DFT results

Task: estimate the DFT (r2SCAN) result for rhombohedral PtCa₃NaO₆ (R-3c).
Answer: unsigned quadrupole coupling constant (QCC) of Ca 2.34 MHz, highest Ca NQR frequency 0.492 MHz, zz component of the O electric-field-gradient tensor in its principal axis system 10.8 ×10²¹ V/m², O quadrupolar asymmetry parameter η_Q 0.21, unsigned quadrupole coupling constant (QCC) of O 6.71 MHz and highest O NQR frequency 2.00 MHz

Task: estimate the DFT (r2SCAN) result for monoclinic CuPd₄Ta (C2/m).
Answer: unsigned quadrupole coupling constant (QCC) of Cu 23.2 MHz and highest Cu NQR frequency 11.7 MHz

Task: estimate the DFT (r2SCAN) result for orthorhombic CrBi₂O₆ (Aea2).
Answer: unsigned quadrupole coupling constant (QCC) of Cr 17.7 MHz and highest Cr NQR frequency 8.85 MHz

Task: estimate the DFT (r2SCAN) result for rhombohedral Zn₂Au₂Pd (R-3m).
Answer: unsigned quadrupole coupling constant (QCC) of Zn 9.36 MHz and highest Zn NQR frequency 2.81 MHz

Task: estimate the r2SCAN+rVV10 result for rhombohedral Zr₃SbSe₈ (R-3m).
Answer: unsigned quadrupole coupling constant (QCC) of Sb 63.1 MHz and highest Sb NQR frequency 18.9 MHz

Q: What does DFT (r2SCAN) give for orthorhombic Nb₂TaB₄ (Immm)?
A: The unsigned quadrupole coupling constant (QCC) of Nb is 17.4 MHz and the highest Nb NQR frequency is 2.87 MHz.

Task: estimate the DFT (r2SCAN) result for monoclinic KSbO₂ (C2/c).
Answer: unsigned quadrupole coupling constant (QCC) of Sb 507 MHz, highest Sb NQR frequency 144 MHz, zz component of the O electric-field-gradient tensor in its principal axis system 7.81 ×10²¹ V/m², O quadrupolar asymmetry parameter η_Q 0.37, unsigned quadrupole coupling constant (QCC) of O 4.83 MHz and highest O NQR frequency 1.41 MHz

Q: What does r2SCAN+rVV10 give for BaPdAs (I41md)?
A: The unsigned quadrupole coupling constant (QCC) of As is 65.0 MHz and the highest As NQR frequency is 33.3 MHz.

Q: What does r2SCAN+U give for trigonal PuCaKCl₆ (P-31c)?
A: The unsigned quadrupole coupling constant (QCC) of Ca is 0.503 MHz, the highest Ca NQR frequency is 0.107 MHz, the zz component of the Cl electric-field-gradient tensor in its principal axis system is -3.61 ×10²¹ V/m², the Cl quadrupolar asymmetry parameter η_Q is 0.70, the unsigned quadrupole coupling constant (QCC) of Cl is 7.13 MHz and the highest Cl NQR frequency is 3.84 MHz.

Task: estimate the r2SCAN+U result for monoclinic CrBaF₄ (C2/m).
Answer: unsigned quadrupole coupling constant (QCC) of Cr 10.3 MHz, highest Cr NQR frequency 5.39 MHz, zz component of the F electric-field-gradient tensor in its principal axis system 5.50 ×10²¹ V/m² and F quadrupolar asymmetry parameter η_Q 0.21

Task: estimate the DFT (r2SCAN) result for tetragonal EuLi₂GeSe₄ (I-42m).
Answer: unsigned quadrupole coupling constant (QCC) of Eu 42.2 MHz, highest Eu NQR frequency 12.7 MHz, zz component of the Ge electric-field-gradient tensor in its principal axis system 0.74 ×10²¹ V/m², Ge quadrupolar asymmetry parameter η_Q 0.00, unsigned quadrupole coupling constant (QCC) of Ge 3.49 MHz and highest Ge NQR frequency 0.582 MHz

Task: estimate the r2SCAN+rVV10 result for orthorhombic Pb₆MoO₁₂B₂ (Cmcm).
Answer: unsigned quadrupole coupling constant (QCC) of B 2.61 MHz and highest B NQR frequency 1.31 MHz

Q: What does DFT (r2SCAN) give for Ca3PtAl3Sn2 (P-62m)?
A: The unsigned quadrupole coupling constant (QCC) of Al is 6.77 MHz, the highest Al NQR frequency is 1.99 MHz, the zz component of the Sn electric-field-gradient tensor in its principal axis system is -24.2 ×10²¹ V/m² and the Sn quadrupolar asymmetry parameter η_Q is 0.00.

Task: estimate the r2SCAN+rVV10 result for C13H18BrNO (P21).
Answer: unsigned quadrupole coupling constant (QCC) of N 5.01 MHz, highest N NQR frequency 3.77 MHz, zz component of the Br electric-field-gradient tensor in its principal axis system 73.5 ×10²¹ V/m², Br quadrupolar asymmetry parameter η_Q 0.09, unsigned quadrupole coupling constant (QCC) of Br 548 MHz and highest Br NQR frequency 275 MHz

Task: estimate the DFT (r2SCAN) result for monoclinic TiCrNaS₄ (Cm).
Answer: unsigned quadrupole coupling constant (QCC) of Cr 4.87 MHz, highest Cr NQR frequency 2.69 MHz, zz component of the Ti electric-field-gradient tensor in its principal axis system -1.63 ×10²¹ V/m², Ti quadrupolar asymmetry parameter η_Q 0.59, unsigned quadrupole coupling constant (QCC) of Ti 9.75 MHz and highest Ti NQR frequency 2.01 MHz

Q: What does DFT (r2SCAN) give for cubic Pt₂Nb₃N (P4₁32)?
A: The unsigned quadrupole coupling constant (QCC) of N is 0.163 MHz and the highest N NQR frequency is 0.123 MHz.

Q: What does DFT (r2SCAN) give for tetragonal In₂Ni₂CoSc₅ (P4/mbm)?
A: The unsigned quadrupole coupling constant (QCC) of Ni is 14.3 MHz, the highest Ni NQR frequency is 7.86 MHz, the zz component of the In electric-field-gradient tensor in its principal axis system is -5.10 ×10²¹ V/m², the In quadrupolar asymmetry parameter η_Q is 0.62, the unsigned quadrupole coupling constant (QCC) of In is 95.2 MHz and the highest In NQR frequency is 15.4 MHz.

Q: What does DFT (r2SCAN) give for cubic Ga₄Ni₄Ba₃ (I-43m)?
A: The unsigned quadrupole coupling constant (QCC) of Ni is 3.86 MHz, the highest Ni NQR frequency is 1.93 MHz, the zz component of the Ga electric-field-gradient tensor in its principal axis system is -10.6 ×10²¹ V/m², the Ga quadrupolar asymmetry parameter η_Q is 0.00, the unsigned quadrupole coupling constant (QCC) of Ga is 43.8 MHz and the highest Ga NQR frequency is 21.9 MHz.

Task: estimate the r2SCAN+rVV10 result for triclinic C₁₄H₁₄O₂S₂ (P-1).
Answer: unsigned quadrupole coupling constant (QCC) of S 45.4 MHz and highest S NQR frequency 24.2 MHz

Task: estimate the DFT (r2SCAN) result for Ba(ClO4)2 (Fddd).
Answer: unsigned quadrupole coupling constant (QCC) of Cl 2.28 MHz and highest Cl NQR frequency 1.16 MHz

Task: estimate the r2SCAN+rVV10 result for GdScBr6 (C2).
Answer: unsigned quadrupole coupling constant (QCC) of Sc 1.47 MHz and highest Sc NQR frequency 0.306 MHz

Task: estimate the r2SCAN+U+rVV10 result for Cs4MnSbCl12 (P4/mmm).
Answer: unsigned quadrupole coupling constant (QCC) of Mn 54.6 MHz, highest Mn NQR frequency 16.4 MHz, zz component of the Sb electric-field-gradient tensor in its principal axis system -3.31 ×10²¹ V/m², Sb quadrupolar asymmetry parameter η_Q 0.00, unsigned quadrupole coupling constant (QCC) of Sb 43.4 MHz and highest Sb NQR frequency 13.0 MHz

Q: What does r2SCAN+rVV10 give for orthorhombic ZrCuRbTe₂S (Cmcm)?
A: The unsigned quadrupole coupling constant (QCC) of Cu is 16.0 MHz, the highest Cu NQR frequency is 8.94 MHz, the zz component of the Zr electric-field-gradient tensor in its principal axis system is -2.62 ×10²¹ V/m², the Zr quadrupolar asymmetry parameter η_Q is 0.14, the unsigned quadrupole coupling constant (QCC) of Zr is 11.2 MHz and the highest Zr NQR frequency is 3.34 MHz.

Task: estimate the DFT (r2SCAN) result for CsClO3 (R3m).
Answer: unsigned quadrupole coupling constant (QCC) of Cl 56.0 MHz, highest Cl NQR frequency 28.0 MHz, zz component of the O electric-field-gradient tensor in its principal axis system 18.7 ×10²¹ V/m², O quadrupolar asymmetry parameter η_Q 0.08, unsigned quadrupole coupling constant (QCC) of O 11.6 MHz and highest O NQR frequency 3.46 MHz

Task: estimate the DFT (r2SCAN) result for CsRbAu2Hg2 (P-3m1).
Answer: unsigned quadrupole coupling constant (QCC) of Rb 3.04 MHz and highest Rb NQR frequency 1.52 MHz

Q: What does DFT (r2SCAN) give for tetragonal AgTiZr₂C (P4/mmm)?
A: The unsigned quadrupole coupling constant (QCC) of Ti is 83.8 MHz, the highest Ti NQR frequency is 18.0 MHz, the zz component of the Ag electric-field-gradient tensor in its principal axis system is -1.25 ×10²¹ V/m², the Ag quadrupolar asymmetry parameter η_Q is 0.00, the zz component of the C electric-field-gradient tensor in its principal axis system is -0.29 ×10²¹ V/m² and the C quadrupolar asymmetry parameter η_Q is 0.00.

Q: What does r2SCAN+U give for cubic Mn₄Be₃Ge₃O₁₂S (P-43n)?
A: The unsigned quadrupole coupling constant (QCC) of S is 0.193 MHz and the highest S NQR frequency is 0.097 MHz.

Q: What does DFT (r2SCAN) give for tetragonal IrNi₂MgB (P4/mmm)?
A: The unsigned quadrupole coupling constant (QCC) of Ni is 13.9 MHz, the highest Ni NQR frequency is 7.18 MHz, the zz component of the B electric-field-gradient tensor in its principal axis system is -0.45 ×10²¹ V/m², the B quadrupolar asymmetry parameter η_Q is 0.00, the unsigned quadrupole coupling constant (QCC) of B is 0.444 MHz and the highest B NQR frequency is 0.222 MHz.

Task: estimate the DFT (r2SCAN) result for TaAlGe (C2/c).
Answer: unsigned quadrupole coupling constant (QCC) of Al 6.33 MHz, highest Al NQR frequency 1.77 MHz, zz component of the Ge electric-field-gradient tensor in its principal axis system -13.0 ×10²¹ V/m², Ge quadrupolar asymmetry parameter η_Q 0.61, unsigned quadrupole coupling constant (QCC) of Ge 61.4 MHz and highest Ge NQR frequency 9.92 MHz

Task: estimate the DFT (r2SCAN) result for Sc5Co2In2Ga (P4/mbm).
Answer: unsigned quadrupole coupling constant (QCC) of In 114 MHz, highest In NQR frequency 18.8 MHz, zz component of the Ga electric-field-gradient tensor in its principal axis system 6.34 ×10²¹ V/m², Ga quadrupolar asymmetry parameter η_Q 0.00, unsigned quadrupole coupling constant (QCC) of Ga 26.2 MHz and highest Ga NQR frequency 13.1 MHz

Task: estimate the r2SCAN+rVV10 result for monoclinic C₆H₈Cl₂N₂Pt (P2/c).
Answer: unsigned quadrupole coupling constant (QCC) of Cl 34.3 MHz and highest Cl NQR frequency 17.2 MHz

Task: estimate the DFT (r2SCAN) result for tetragonal Pd₅CrSb (P4/mmm).
Answer: unsigned quadrupole coupling constant (QCC) of Sb 54.9 MHz and highest Sb NQR frequency 16.5 MHz